First-principles data

Ti4N4Cl3Br (#42), 2D sheet, 2 layers by vdW-DF2 (remark: doubtful) => conduction band minimum below the vacuum level 6.39 eV